DFT results

r2SCAN gives ordered Hf0.5Zr0.5O2 (211) (P212121) a surface energy per unit area of 1.29 J/m2.
r2SCAN+rVV10 gives the (010) surface of FeSb8(BF4)7F36 (Pm) a surface energy per unit area of 0.14 J/m2.
r2SCAN predicts that NiAs-type titanium arsenide (10-12) (P63/mmc) has a surface energy per unit area of 1.43 J/m2.
r2SCAN predicts that ZnBe2S3 (101) (Cc) has a surface energy per unit area of 0.62 J/m2.
r2SCAN gives Eu3GaO (021) (P21/m) a surface energy per unit area of 0.70 J/m2.
r2SCAN+rVV10 gives TiMoTe2S2 (0001) (R-3m) a surface energy per unit area of 0.20 J/m2.
r2SCAN gives Ca15Ti15Ru2O48 (110) (P1) a surface energy per unit area of 1.34 J/m2.
r2SCAN+rVV10 predicts that TlBi2 (11-20) (P6/mmm) has a surface energy per unit area of 0.40 J/m2.
r2SCAN gives ScMgCu4 (331) (F-43m) a surface energy per unit area of 1.64 J/m2.
PBEsol gives the (100) surface of TlVMoO6 (P-1) a surface energy per unit area of 0.16 J/m2.
r2SCAN predicts that PbGe12Si11O48 (20-1) (C2) (remark: perhaps lowered by a distortion) has a surface energy per unit area of 1.05 J/m2.
r2SCAN+rVV10 predicts that the (0001) surface of Cs4Zr12C9O6 (P-3) has a surface energy per unit area of 0.08 J/m2.
r2SCAN+rVV10 predicts that Ba2SiS3F2 (011) (Pnma) has a surface energy per unit area of 0.51 J/m2.
r2SCAN predicts that CuAlMo2O8 (10-1) (P-1) has a surface energy per unit area of 0.35 J/m2.
r2SCAN predicts that Ta2MnAl3 (21-31) (R-3m) has a surface energy per unit area of 2.26 J/m2.
r2SCAN predicts that Ti2Co2GeTe (100) (I-42d) (spin-unpolarized) has a surface energy per unit area of 2.05 J/m2.
r2SCAN predicts that the (42-1) surface of CaY7Ag2GeSi6As3 (Cm) has a surface energy per unit area of 0.91 J/m2.
r2SCAN+U predicts that Fe2GaV3O12 (01-1) (P-1) has a surface energy per unit area of 0.49 J/m2.
r2SCAN predicts that scheelite-type yttrium orthovanadate (114) has a surface energy per unit area of 1.00 J/m2.
r2SCAN+U predicts that Mg2Ni2Ta2O9 (110) (Pbcn) has a surface energy per unit area of 1.27 J/m2.
r2SCAN+rVV10 gives the (001) surface of K9Sc6Sb7Se24 (C2/m) (remark: may be polar) a surface energy per unit area of 0.57 J/m2.
r2SCAN predicts that ordered Cu3Se1.5S0.5 (001) (Cmm2) has a surface energy per unit area of 0.39 J/m2.
r2SCAN gives Ba2InPaO6 (01-12) (R-3) a surface energy per unit area of 1.00 J/m2.
r2SCAN predicts that Si33C31 (100) (Pm) has a surface energy per unit area of 2.16 J/m2.
r2SCAN predicts that the (11-20) surface of BeWO4 (P63mc) has a surface energy per unit area of 0.37 J/m2.
r2SCAN+rVV10 gives BiNiFeSbS2 (010) (P21) a surface energy per unit area of 0.74 J/m2.
r2SCAN gives Be2GeSi5As4 (010) (Cm) a surface energy per unit area of 1.09 J/m2.
r2SCAN gives Co15Ga16Sn (110) (Fm-3m) a surface energy per unit area of 1.12 J/m2.
r2SCAN gives Co8Si (301) (I4/mmm) a surface energy per unit area of 2.12 J/m2.
r2SCAN predicts that Rb8WMo8Sb6TeO48 (100) (C2) (remark: perhaps lowered by a distortion) has a surface energy per unit area of 0.75 J/m2.
r2SCAN gives BaBe2N2 (103) (I4/mcm) a surface energy per unit area of 0.96 J/m2.
r2SCAN gives LiBTeO5 (11-1) (Cc) (remark: perhaps lowered by a distortion) a surface energy per unit area of 1.38 J/m2.